Computed values

Formula & Symmetry & Case & Functional & Remark & Result \\
\hline
the gas-phase dissociative electron attachment e⁻ + C5F12 → n-C4F9⁻ + CF3 & - & parent molecule: perfluoropentane & B2GP-PLYP-D3(BJ)//ωB97X-D3(BJ) & not checked against measurements & thermochemical threshold energy at 0 K 1.72 eV \\
GaN & P6_3mc & wurtzite structure, in tension along [2-1-13], other stresses relaxed & r²SCAN & - & transverse strain (along [01-10], at 15% tensile strain) -1.5 %; transverse strain (along [01-10], at 17.5% tensile strain) -1.5 %; transverse strain (along [01-10], at 20% tensile strain) -1.4 %; transverse strain (along [01-10], at 21.2% tensile strain) -1.3 %; transverse strain (along [01-10], at 22.5% tensile strain) -0.7 % \\
splitting of adsorbed SiCl2N(C(CH3)(NCH3))(CH3) into surface-bound SiCl2 and N,N'-dimethylacetamidinate fragments on the NiSi2(111) face terminated by silicon & - & Me-amd: N,N'-dimethylacetamidinate & harmonic transition-state theory on RPBE//rev-vdW-DF2 & - & log10 of the forward rate constant in s⁻¹ (200 °C) 3.3; log10 of the forward rate constant in s⁻¹ (300 °C) 5.0; log10 of the forward rate constant in s⁻¹ (400 °C) 6.2; log10 of the backward rate constant in s⁻¹ (300 °C, per site at unit coverages) 3.3 \\
the gas-phase dissociative electron attachment e⁻ + Sr(allyl) → Sr + allyl⁻ & - & - & CCSD(T)//ωB97X-D3(BJ) & not checked against measurements & thermochemical threshold energy at 0 K 1.02 eV \\
rutile TiO2 & P42/mnm & interstitial Co & r²SCAN & a lower state may be missing & local moment on the Co atom (charge +1, in its PAW sphere) 2.01 μB \\
interstitial-type H defect near the boundary of non-crystalline HfO2 on non-crystalline InGa3Zn2O8 & - & 1.1 Å into the amorphous InGa3Zn2O8 from interface 1, bonded to 1 O at charge +1, bonded to 2 Zn at charge -1 & HSE06 & one site in one model; one charge is only metastable; this method missed its lab check; includes rebonding & mass-weighted displacement ΔQ between the charge states (+1/-1) 19.4 amu^½ Å \\
extra aluminum atom in a low-density model of amorphous SiO2 & - & charge +2, Fermi level at mid-gap, mean over cells' lowest sites & PBEsol on r2SCAN geometries & not checked against measurements; the glass is a bond-switching model; charge or spin leaves the guest in some cells & solution energy (against bulk Al) 3.11 eV; solution energy (against a free Al atom) -0.70 eV \\
TiSi2 & Fddd & In_Si, rich limits set by the pure elements or spontaneous vacancies, ignoring other compounds & optB86b-vdW on r2SCAN geometries & not checked against measurements & solution energy (Ti-rich, In from bulk In) 0.96 eV; solution energy (Si-rich, In from bulk In) 1.79 eV \\
Ti(CH3)F3 on Al-terminated Al3Ti(110) & - & - & rev-vdW-DF2 & - & net Bader charge on the adsorbate -1.95 e; work function change on adsorption (one adsorbate per 1.4 nm²) -0.03 eV; highest harmonic wavenumber of the adsorbate 3004 cm-1 \\
H-transfer step from adsorbed SiH2F to the Mo(111) surface, SiH2F* → SiHF* + H* & - & - & harmonic transition-state theory on rev-vdW-DF2 & this method missed its lab check on barriers & log10 of the forward rate constant in s⁻¹ (200 °C) 10.5; log10 of the forward rate constant in s⁻¹ (300 °C) 11.0; log10 of the forward rate constant in s⁻¹ (400 °C) 11.3; log10 of the backward rate constant in s⁻¹ (300 °C, per site at unit coverages) 9.0 \\
RuAl & Pm-3m & interstitial O, under 1 bar each of H2O and H2, if no compound forms & r2SCAN+rVV10 on rescaled r2SCAN geometries & not checked against measurements & log10 of the solubility in O atoms per host atom (100 °C) -18.5; log10 of the solubility in O atoms per host atom (400 °C) -11.1; log10 of the solubility in O atoms per host atom (800 °C) -7.6 \\
Zn_Al defect 4.3 Å beneath the Al/Rh-terminated (110) surface of RhAl & - & - & r2SCAN+rVV10 on rescaled rev-vdW-DF2 geometries & the same calculation in rev-vdW-DF2 missed its lab check on pure metals & substitution energy (Zn taken from solid Zn, Al returned to solid Al) 1.13 eV \\
am-InGaZnO4 & - & O atom (bonded to 3 In; 3.10 Å from the defect) at an O vacancy holding one H (charge -1; as H on metal; the missing O was bonded to 3 In and 1 Zn; nearest metals In at 2.1 Å, Zn at 2.3 Å, In at 2.5 Å, In at 2.8 Å and Ga at 3.0 Å) & LAK on r2SCAN geometries & such values missed their lab check; a learned potential made the glass; it may ionize in a larger cell; metals trap two of the electrons, and in HSE06 such forms are almost never as stable as charge +1; includes a lasting rearrangement of the glass & quadrupole coupling C_Q of ¹⁷O 5.66 MHz \\
the gas-phase dissociative electron attachment e⁻ + TaEt → Ta + C2H5⁻ & - & - & r2SCAN-D4//ωB97X-D3(BJ) & not checked against measurements; an atom's spin-orbit lowering may be too small & thermochemical threshold energy at 0 K 2.75 eV \\
the gas-phase reaction Ru(acac)2 → Ru(acac) + acac & - & acac: acetylacetonato & a collision-limit estimate on PBE0-D3(BJ) & not checked against measurements; a ground state's spin is unsure & log10 of an upper bound on the high-pressure rate constant in s⁻¹ (200 °C) -27.5; log10 of an upper bound on the high-pressure rate constant in s⁻¹ (300 °C) -19.0; log10 of an upper bound on the high-pressure rate constant in s⁻¹ (400 °C) -13.1 \\
Mo5Si3(101) surface & I4/mcm & outer planes as cut: Si/Mo/Mo/Si at depths of 0.0/0.4/1.1/1.5 Å, axes: 9.7 × 9.7 × 4.9 Å & rev-vdW-DF2 & not checked against measurements & surface energy (at mid-range chemical potentials) 2.61 J/m²; surface energy (Si-poor limit) 2.62 J/m²; surface energy (Si-rich limit) 2.60 J/m² \\
Cl-doped In2O3 (Ia-3, 9.5×10²⁰ cm⁻³, 2.08% of O sites substituted) & - & periodic array of neutral dopants, at the undoped r2SCAN lattice, no spin-orbit coupling & TASK on r2SCAN geometries & not checked against measurements & shift of the valence band edge on doping (aligned at the host's cores) -0.034 eV; spectral weight kept by the valence band edge 97 %; share of the valence band edge on Cl 0.5 %; shift of the conduction band edge on doping (aligned at the host's cores) -0.058 eV; spectral weight kept by the conduction band edge 98 %; share of the conduction band edge on Cl 0.9 % \\
amorphous phase of In-Ga-Zn-O with 2:1:1 cation stoichiometry & - & O atom (bonded to 3 In and 1 Zn at 2.08 to 2.45 Å), defect-free, quenched sample 6 & HSE06 on r2SCAN geometries & such values missed their lab check; a learned potential made the glass & quadrupole coupling C_Q of ¹⁷O 4.63 MHz \\
pristine W(110) compared to a-SiO2 with a surface OH density of 4.1 per nm² & - & initial uptake of HfCl4 after the inhibitor butyl(dimethylamino)dimethylsilane (100 Pa; a layer with a one-molecule gap in each cell wherever it stays), precursor at 10 Pa & transition-state theory on r2SCAN+rVV10 (no better than guessing on published processes) & this method missed its lab check on sticking probabilities; first steps on ideal surfaces, not a film's selectivity; one patch of a glass that a learned potential made; the slab has a lower form; this approach missed its lab check on selectivity; uptake on SiO2 may be too high; uptake on W(110) is rough & log10 of the uptake rate on W(110) over that on SiO2 (150 °C) 0.3; log10 of the uptake rate on W(110) over that on SiO2 (250 °C) 0.5; log10 of the uptake rate on W(110) over that on SiO2 (350 °C) 0.5 \\
single gas-phase pair of neutral Pb and Bi atoms & - & lowest electronic state found, relative to the separate atoms & scalar-relativistic Hartree-Fock & not checked against measurements & interaction energy (0.45 Å apart) 8695.7 eV; interaction energy (0.5 Å apart) 6125.2 eV; interaction energy (0.6 Å apart) 3315.5 eV; interaction energy (0.7 Å apart) 1929.1 eV; interaction energy (0.8 Å apart) 1165.9 eV; interaction energy (0.9 Å apart) 728.2 eV \\
dissociation of adsorbed AlBrI3 into adsorbed AlBrI2 and an adsorbed I atom on Al-terminated γ-TiAl(110) & - & - & harmonic transition-state theory on r2SCAN+rVV10//rev-vdW-DF2 & the same calculation in rev-vdW-DF2 missed its lab check on barriers; the slab's lower magnetic state isn't used & log10 of the forward rate constant in s⁻¹ (200 °C) 11.6; log10 of the forward rate constant in s⁻¹ (300 °C) 11.7; log10 of the forward rate constant in s⁻¹ (400 °C) 11.8; log10 of the backward rate constant in s⁻¹ (300 °C, per site at unit coverages) 5.6 \\
4H-SiC & - & H_i-S_C pair, 4H polytype, charge +1, Cs symmetry, local vibrational mode: the 2nd highest of 3 & HSE06 at r2SCAN's lattice & - & harmonic wavenumber 1444 cm-1 \\
dissociative electron capture by gaseous ReO(NH2) to give Re(NH2) + O⁻ & - & - & PBE0-D3(BJ)//ωB97X-D3(BJ) & not checked against measurements & thermochemical threshold energy at 0 K 5.37 eV \\
polar orthorhombic (Pca21) HfO2 with Ga on 12.5% of the cation sites and Nb on 12.5% of the cation sites & - & stress-free, one quasi-random Hf24Ga4Nb4O64 cell, uniform polarization reversal with the polar and spacer layers swapping roles & HSE06 on r2SCAN+rVV10 geometries & - & calculated band gap (at the transition state) 4.83 eV \\